First-principles data

an excess V atom in non-crystalline Ni$_{50}$Zr$_{50}$ (initial guess: largest voids, structure relaxed, mean across sites) was studied in DFT (r2SCAN) (remark: a learned potential made the glass), where its Bader charge of V at the saddle point of the lowest-barrier hop equals 0.06 e, its volume assigned to vanadium by Bader partitioning at the transition state of the lowest-activation-energy hop equals 15.2 Å³, its magnetic moment of V at the saddle point of the jump with the lowest migration barrier equals 1.40 μ_B and its NN distance of V (saddle point, lowest-barrier hop) equals 2.26 Å.

Within DFT (r2SCAN), V on Hf's site in amorphous Hf41Si11N48 (mean over sites) (remark: a learned potential made the glass) is found to have a q$_{Bader}$(V) of 1.34 e, a Bader atomic volume of V of 10.9 Å³, a m_V of 1.90 μ_B and a minimum interatomic distance to V of 2.06 Å.

Within DFT (r2SCAN), V at an W site in a-W$_{36}$Si$_{14}$N$_{50}$ (avg. over sites) (remark: a learned potential made the glass) is found to have a q$_{Bader}$(V) of 1.36 e, a Bader atomic volume of V of 9.8 Å³, a m_V of 0.8 μ_B and a minimum interatomic distance to V of 1.99 Å.

VAl$_{3}$ in I4/mmm (Strukturbericht D0_22) was studied in DFT (r2SCAN), where its q$_{Bader}$(V), 12-fold Al-coordinated site equals -0.04 e, its Al Bader charge (4 V, 8 Al coordination) equals 0.12 e and its Bader charge of Al at the site neighbouring 8 Al and 4 V equals -0.04 e.

Within DFT (r2SCAN), an extra V atom in amorphous W39Si23N38 (relaxed from the largest voids, mean over sites) (remark: a learned potential made the glass) is found to have an electrons lost by V at its resting site (Bader analysis) of 1.31 e, a QTAIM atomic volume of V at the equilibrium position of 10.2 Å³, a magnetic moment of V at rest (not at a saddle point) of 1.40 μ_B and a nearest-neighbour distance from V at its equilibrium position of 2.01 Å.

Within DFT (r2SCAN), V migration by the vacancy mechanism in IrO2 in P42/mnm (on Ir's site, paired with a vacancy of Ir) is found to have a Bader atomic charge of vanadium in the transition-state configuration of 2.26 e, a μ(V) at the transition state of 0.02 μ_B, a defect relaxation volume in the saddle-point configuration of 0.3 Å³ and a shortest V-O interatomic distance at the saddle point of 1.69 Å.

Within r2SCAN+rVV10, one V atom on free-standing monolayer 1H-MoTe2 with O in place of one Te of the upper face (where it lands from above) is found to have a q$_{Bader}$(V) of 0.98 e, a Hirshfeld atomic spin moment, V of 3.01 μ_B, a total magnetic moment of 3 μ_B, a closest V–O distance of 1.94 Å, a closest V–Te distance of 2.68 Å and a closest V–Mo distance of 2.75 Å.